DFT results

formula, symmetry, system, functional, result, expt.
AlCu₂Ag₂, R3m, +3.6% uniaxial strain along [0001], PBEsol, length of lattice vector a 2.757 Å; c lattice constant 33.21 Å; crystallographic density D_x 8.430 g/cc; mean distance to the closest neighbouring atom 2.626 Å; d_min(Al–first shell) 2.579 Å; distance from aluminum to the furthest atom in its first coordination sphere 2.832 Å, -
1T-TiTe₂, -, at 2 GPa, PBE+D3(BJ), length of lattice vector a 3.650 Å; c lattice constant 6.265 Å; crystallographic density D_x 6.962 g/cc; mean distance to the closest neighbouring atom 2.729 Å; d_min(Te–first shell) 2.729 Å; distance from tellurium to the furthest atom in its first coordination sphere 2.729 Å, "TiTe2 (CdI2 type, P-3m1) at ambient pressure: a = 3.782 Å (X-ray diffraction); TiTe2 (P-3m1) at ambient pressure: density 6.24 g/cm³"
ZrCdY₂O₆, P2₁/c, -3% uniaxial strain along [100], PBE, length of lattice vector a 8.861 Å; lattice parameter b 5.428 Å; c lattice constant 5.787 Å; crystallographic density D_x 5.697 g/cc; mean distance to the closest neighbouring atom 2.149 Å; d_min(Cd–first shell) 2.194 Å, -
Cu2InAlO4, P-3m1, -, PBEsol, length of lattice vector a 3.069 Å; c lattice constant 11.54 Å; crystallographic density D_x 5.875 g/cc; mean distance to the closest neighbouring atom 1.893 Å; d_min(Al–first shell) 1.988 Å; distance from aluminum to the furthest atom in its first coordination sphere 1.988 Å, -
Ti₄CN₃, Pmmm, at 3 GPa, PBEsol, length of lattice vector a 2.977 Å; lattice parameter b 4.209 Å; c lattice constant 11.92 Å; crystallographic density D_x 5.459 g/cc; mean distance to the closest neighbouring atom 2.097 Å, -
NbWS₃Te, P-6m2, -2.4% uniaxial strain along [11-20], PBE+D3(BJ), length of lattice vector a 3.249 Å; c lattice constant 25.44 Å; crystallographic density D_x 7.270 g/cc; mean distance to the closest neighbouring atom 2.518 Å; d_min(Nb–first shell) 2.443 Å; distance from niobium to the furthest atom in its first coordination sphere 2.809 Å, -
MoSiC2, P63mc, -, PBE, length of lattice vector a 3.115 Å; c lattice constant 11.19 Å; crystallographic density D_x 5.226 g/cc; mean distance to the closest neighbouring atom 1.941 Å, -
Ge₅SiN₈, F-43m, -, PBE, length of lattice vector a 8.225 Å; crystallographic density D_x 6.008 g/cc; mean distance to the closest neighbouring atom 1.899 Å; d_min(Ge–first shell) 1.897 Å; distance from germanium to the furthest atom in its first coordination sphere 2.030 Å, -
Ta₂LuYO₈, C2, -2.4% biaxial strain in the (001) plane, r2SCAN, length of lattice vector a 6.800 Å; lattice parameter b 10.65 Å; c lattice constant 5.058 Å; crystallographic density D_x 8.854 g/cc; mean distance to the closest neighbouring atom 1.961 Å; d_min(Y–first shell) 2.259 Å, -
Al₅BN₃P₃, Cm, at 12 GPa, PBEsol, length of lattice vector a 13.64 Å; lattice parameter b 2.790 Å; c lattice constant 8.076 Å; crystallographic density D_x 3.249 g/cc; mean distance to the closest neighbouring atom 1.906 Å; d_min(Al–first shell) 1.831 Å, -
TiBi₂PbO₆, R3, -, PBEsol, length of lattice vector a 5.876 Å; c lattice constant 14.94 Å; crystallographic density D_x 8.575 g/cc; mean distance to the closest neighbouring atom 2.093 Å; d_min(O–first shell) 1.890 Å; distance from oxygen to the furthest atom in its first coordination sphere 2.690 Å, -
PbLi, Amm2, -, PBEsol, length of lattice vector a 4.684 Å; lattice parameter b 3.401 Å; c lattice constant 5.748 Å; crystallographic density D_x 7.767 g/cc; mean distance to the closest neighbouring atom 3.040 Å, -
WPtPd, Imm2, -2.4% biaxial strain in the (001) plane, PBEsol, length of lattice vector a 2.690 Å; lattice parameter b 3.827 Å; c lattice constant 8.360 Å; crystallographic density D_x 18.73 g/cc; mean distance to the closest neighbouring atom 2.690 Å; d_min(W–first shell) 2.690 Å, -
InGaAl2P4, Pm, Pm order with 62% unlike pairs, PBEsol, length of lattice vector a 6.456 Å; lattice parameter b 3.920 Å; c lattice constant 6.796 Å; crystallographic density D_x 3.498 g/cc; mean distance to the closest neighbouring atom 2.379 Å, -
Sn₂ZrAg₂Sr, R3m, +0.8% biaxial strain in the (0001) plane, PBEsol, length of lattice vector a 4.669 Å; c lattice constant 23.88 Å; crystallographic density D_x 6.984 g/cc; mean distance to the closest neighbouring atom 2.796 Å; d_min(Sr–first shell) 2.980 Å; distance from strontium to the furthest atom in its first coordination sphere 3.476 Å, -
delta-Al₃Pd₂, -, +1.5% biaxial strain in the (11-20) plane, PBEsol, length of lattice vector a 4.235 Å; c lattice constant 5.241 Å; crystallographic density D_x 6.077 g/cc; mean distance to the closest neighbouring atom 2.553 Å; d_min(Pd–first shell) 2.549 Å; distance from palladium to the furthest atom in its first coordination sphere 2.962 Å, "unstrained Al3Pd2 (Ni2Al3 type (D5_13), hexagonal, P-3m1): a = 4.22, c = 5.15 Å (X-ray diffraction); unstrained Al3Pd2 (P-3m1): density 6.132 g/cm³ (X-ray)"
Sn₄InPdY₂, P4/mmm, -1.5% uniaxial strain along [110], PBEsol, length of lattice vector a 4.581 Å; c lattice constant 8.688 Å; crystallographic density D_x 7.961 g/cc; mean distance to the closest neighbouring atom 3.100 Å; d_min(Y–first shell) 3.065 Å; distance from yttrium to the furthest atom in its first coordination sphere 3.273 Å, -
Al₂Cu₃Ni₃, R3m, at 3 GPa, r2SCAN, length of lattice vector a 3.997 Å; c lattice constant 19.63 Å; crystallographic density D_x 7.719 g/cc; mean distance to the closest neighbouring atom 2.430 Å; Al-site bond distance averaged over the first neighbor shell 2.552 Å, -
Ni₅PtMn₂, Pmmm, +2% uniaxial strain along [100], PBEsol, length of lattice vector a 3.648 Å; lattice parameter b 3.568 Å; c lattice constant 7.073 Å; crystallographic density D_x 10.79 g/cc; mean distance to the closest neighbouring atom 2.485 Å; d_min(Pt–first shell) 2.551 Å, -
ScSbSe2Te, -, sheet, LDA, length of lattice vector a 3.939 Å; mean distance to the closest neighbouring atom 2.763 Å; out-of-plane distance between the outermost atoms 6.663 Å; d_min(Sc–first shell) 2.776 Å; distance from scandium to the furthest atom in its first coordination sphere 2.791 Å, -
Ni₈PtCoFe₂, Amm2, -3.6% uniaxial strain along [001], PBEsol, length of lattice vector a 3.607 Å; lattice parameter b 4.978 Å; c lattice constant 14.43 Å; crystallographic density D_x 10.71 g/cc; mean distance to the closest neighbouring atom 2.367 Å; d_min(Pt–first shell) 2.464 Å, -
V₂Cd₃O₇, Cmc2₁, -, PBE+U, length of lattice vector a 19.43 Å; lattice parameter b 5.413 Å; c lattice constant 5.430 Å, -
Mo₃WSe₈, P-6m2, -1% uniaxial strain along [1-100], PBE+D3(BJ), length of lattice vector a 3.255 Å; c lattice constant 25.53 Å; crystallographic density D_x 7.776 g/cc; mean distance to the closest neighbouring atom 2.521 Å; d_min(W–first shell) 2.527 Å; distance from tungsten to the furthest atom in its first coordination sphere 2.534 Å, -
Ge2Sn, P3m1, -1.5% biaxial strain in the (0001) plane, PBE, length of lattice vector a 4.201 Å; c lattice constant 21.41 Å; crystallographic density D_x 5.358 g/cc; mean distance to the closest neighbouring atom 2.584 Å; d_min(Ge–first shell) 2.522 Å; distance from germanium to the furthest atom in its first coordination sphere 2.700 Å, -
Ta4Co7Cu, C2/m, -, PBEsol, length of lattice vector a 8.124 Å; lattice parameter b 4.741 Å; c lattice constant 8.203 Å; crystallographic density D_x 13.40 g/cc; mean distance to the closest neighbouring atom 2.472 Å; conventional-cell β 109.7 deg, -
Ni₂Co₂FeAl₃, I4mm, -, PBEsol, length of lattice vector a 4.047 Å; c lattice constant 11.16 Å; crystallographic density D_x 6.761 g/cc; mean distance to the closest neighbouring atom 2.437 Å; d_min(Co–first shell) 2.417 Å; distance from cobalt to the furthest atom in its first coordination sphere 2.862 Å, -
2H delafossite InCuO₂, -, +1% uniaxial strain along [0001], PBEsol, length of lattice vector a 3.297 Å; c lattice constant 11.65 Å; crystallographic density D_x 6.370 g/cc; mean distance to the closest neighbouring atom 1.923 Å; d_min(O–first shell) 1.834 Å; distance from oxygen to the furthest atom in its first coordination sphere 1.834 Å, -
Janus SnSSe, -, -, PBE+D3(BJ), length of lattice vector a 3.754 Å; c lattice constant 5.910 Å; crystallographic density D_x 5.289 g/cc; mean distance to the closest neighbouring atom 2.643 Å; d_min(Se–first shell) 2.700 Å; distance from selenium to the furthest atom in its first coordination sphere 2.700 Å, -
ZrTa2Nb3N6, Cm, -1.5% uniaxial strain along [001], PBEsol, length of lattice vector a 12.20 Å; lattice parameter b 2.996 Å; c lattice constant 7.444 Å; crystallographic density D_x 10.70 g/cc; mean distance to the closest neighbouring atom 2.169 Å; d_min(Nb–first shell) 2.173 Å, -
MoW₂Ge₃Si₃, Cm, +1.5% biaxial strain in the (001) plane, PBE, length of lattice vector a 12.51 Å; lattice parameter b 4.717 Å; c lattice constant 4.630 Å; crystallographic density D_x 9.485 g/cc; mean distance to the closest neighbouring atom 2.634 Å; d_min(Si–first shell) 2.597 Å, -
ZrHf₃N₄, R-3m, +1% biaxial strain in the (10-10) plane, PBE, length of lattice vector a 3.204 Å; c lattice constant 31.93 Å; crystallographic density D_x 11.88 g/cc; mean distance to the closest neighbouring atom 2.262 Å; d_min(Hf–first shell) 2.240 Å; distance from hafnium to the furthest atom in its first coordination sphere 2.289 Å, -
FeCoPtNi, Pmmm, -, PBEsol, length of lattice vector a 3.591 Å; lattice parameter b 3.615 Å; c lattice constant 3.695 Å; crystallographic density D_x 12.76 g/cc; mean distance to the closest neighbouring atom 2.548 Å; d_min(Fe–first shell) 2.548 Å, -